hexagonal Zn (#194), cleavage along the (11-20) plane, fracture between adjacent planes of atoms initially 1.30 Å apart
functional: RPBE on rescaled r2SCAN geometries
remark: not checked against measurements
sum of the unrelaxed surface energies of the two cleavage faces (γ_1 + γ_2): 1.791 J/m2
σ_max of the rigid traction–separation curve (estimated at the r²SCAN peak position): 11.6 GPa

otherwise clean AlAs(001)-c(4×4)β, reaction C(CH3)3* → H* + CH2C(CH3)2(g) (β-hydride elimination; the group's β H atom goes to a surface As atom that is two bonds from its site) at the two atoms of one dimer (As-C(CH3)3 and bare As), middle dimer in its block, cell area 1.28 nm²
functional: r2SCAN+rVV10
H-As bond length of the newly formed bond in the product: 1.51 Å

AlN (F-43m), cleavage on the (111) plane, with a stepped cut in a cell of 6.18 × 6.18 Å at 60°
functional: r2SCAN+rVV10 on r2SCAN geometries
remark: not checked against measurements; may depend on the slab's thickness
ideal work of separation to form two relaxed surfaces in the most favorable configuration found with r2SCAN: 6.44 J/m2

wurtzite Al0.67Sc0.33N(0001) capacitor with short-circuited Pt(111) electrodes, 8 cation planes thick, ordered alloy with zigzag chains of the rarer cation, fcc Pt strained to fit the film, abrupt single-domain model, polarized from bottom to top, with one N vacancy in the layer of cation plane 5 from the bottom, one per 55 Å², neutral cell
functional: RPBE on r2SCAN+rVV10 geometries
remark: not checked against measurements
uncorrected vacancy formation energy referenced to N2 at 0 K: 3.13 eV

polar orthorhombic (Pca21) HfO2 with Gd on 12.5% of the cation sites and compensating vacancies on 3.12% of the O sites, (111) film at 0% biaxial strain, one quasi-random Hf28Gd4O62 cell
functional: r2SCAN+rVV10
volume per cation site: 34.12 Å3
mean anion polar displacement (fluorite reference): 0.243 Å
mean of the two in-plane normal stresses (positive in tension): 0.6 GPa

Si vacancy near the SiO2/4H-SiC(1-100) interface, in 4H-SiC, d = 3.8 Å from interface 2, site CN = 4 (C)
functional: r²SCAN
remark: one site in one model; shallow levels aren't counted; the defect moves or rebonds away from this site
equilibrium charge state for E_F = E_VBM of 4H-SiC: 2 e
equilibrium charge state at E_F = E_C in 4H-SiC: -3 e

cubic Y2O3, (Ge_Y + N_O) complex, q = +1, point group C1
functional: HSE06 at r2SCAN's lattice
length of the defect's N-Ge bond: 1.864 Å

Rh(100) bearing an acac adlayer, 1.82 nm² cell, acac: acetylacetonate
functional: RPBE//rev-vdW-DF2
remark: not checked against measurements
adlayer energy of formation normalized per adsorbate, 0.6 adsorbates per nm², reference gases CH4, H2O and H2: 6.21 eV
adlayer energy of formation normalized per adsorbate, 1.1 adsorbates per nm², reference gases CH4, H2O and H2: 6.18 eV
adlayer energy of formation normalized per adsorbate, 1.7 adsorbates per nm², reference gases CH4, H2O and H2: 6.22 eV
adlayer energy of formation normalized per adsorbate, 2.2 adsorbates per nm², reference gases CH4, H2O and H2: 6.45 eV
adlayer energy of formation normalized per adsorbate, 2.8 adsorbates per nm², reference gases CH4, H2O and H2: 6.83 eV
adlayer energy of formation normalized per adsorbate, 3.3 adsorbates per nm², reference gases CH4, H2O and H2: 7.00 eV

amorphous In-Ga-O with In:Ga = 3:1, Ga atom (bonded to 4 O; 2.30 Å from the defect) at an O vacancy (charge +2; the missing O was bonded to 2 In and 2 Ga; nearest metals Ga at 2.3 Å, In at 2.3 Å, Ga at 2.4 Å, In at 2.6 Å and Ga at 3.4 Å)
functional: LAK on r2SCAN geometries
remark: such values missed their lab check; a learned potential made the glass; includes a lasting rearrangement of the glass
⁷¹Ga C_Q: 28.6 MHz

pristine (111) facet of Au, ordered monolayer of the amine C4H11N (R-NH2 → RNH2*, R = butyl), surface density 4.58 molecules per nm², 1 in each cell
functional: BEEF-vdW on rev-vdW-DF2 geometries
remark: this kind of calculation missed its lab check; such changes were mostly too negative; without the herringbone reconstruction
work-function modification Δϕ due to the coating: -2.58 eV

interstitial H near the Si(001)/HfO2 interface, 0.7 Å into the amorphous HfO2 from interface 1, the upper (001) face of Si against HfO2, bonded to 1 O at charge +1, bonded to 1 Hf + 1 Si at charge -1
functional: TASK
remark: one site in one model; shallow levels aren't counted; its depth differs with its charge
thermodynamically stable charge state across the entire band gap of Si: 1 e

reaction HCl* → Cl* + H* on Ru/Si-terminated CsCl-type RuSi(110) precovered with 8.2 Cl per nm², lateral cell area: 0.97 nm²
functional: rev-vdW-DF2
remark: this method missed its lab check on clean surfaces' barriers; the layer has a lower arrangement that the search missed; the surface itself rearranges; the layer rearranges into a higher form than its reference, and a lower one may exist; the search may have missed a lower arrangement of the layer; it binds differently on the clean surface
change in apparent activation energy relative to the clean surface, both measured from the gas phase: 0.56 eV

hydrogenated amorphous SiCN with 21 atomic percent hydrogen (simulated as Si46N32C26H28), reaction Si-H + H2 → Si-H + H2 of one molecule with one Si-H bond, at the bond giving the lowest saddle point located
functional: r2SCAN+rVV10
remark: barely checked against measurements; the glass is a bond-switching model; this glass's gap and easiest reactions may be those of defects; probably about 0.2 eV too low, to judge by coupled cluster on molecules
barrier to reaction from the molecule's energetically most favourable state beside the bond: 2.30 eV

pristine Ir(111) slab, band of the Zn-C stretch of CH2 bonded to C and Zn (one mode per cell) at the reacting site after the step ZnEt2 → ZnEt* + Et*, A_cell = 1.0 nm²
functional: rev-vdW-DF2
remark: such values missed their lab check in r2SCAN+rVV10; the product may have lower forms
harmonic normal-mode frequency: 501 cm⁻¹

slab model of the monoclinic Hf0.5Zr0.5O2 (-111) surface (P21/c, free-standing, 6 cation layers), Hf and Zr in alternate planes, with 2 H2O taken up on each face, doped with 1 Si for Hf per 44 Å² cell, dopants in the middle layers
functional: r2SCAN+rVV10
remark: not checked against measurements; sensitive to the arrangement of H; the k-mesh can miss a band edge
ionisation energy at the face with the higher vacuum level before doping: 6.16 eV
vacuum level minus VBM at the face whose vacuum level was lower before doping: 6.60 eV
electron affinity at the face with the higher vacuum level before doping: 2.09 eV
electron affinity at the face with the lower vacuum level before doping: 2.54 eV
calculated bandgap energy (counting any surface states): 4.1 eV

diffusion of the pair of substitutional W and a vacancy on Al sites along the coincidence interface of Al3Sc(111) with O-terminated α-quartz SiO2(0001), surface cell ratio 3:4, misorientation 30°, ε1 = 1.7% and ε2 = 1.7% in SiO2
functional: PBEsol
remark: the same calculation in r2SCAN missed its lab check; an idealized interface; the defect's lowest form includes an antisite, and might come apart; a lower structure may exist
ΔE_m ([10-1]): 3.59 eV
ΔE_m ([-12-1]): 3.59 eV
minimum migration barrier over directions, relative to the bulk value: 1.37 eV
migration barrier in the easiest direction minus the bulk's, plus the segregation energy: -0.98 eV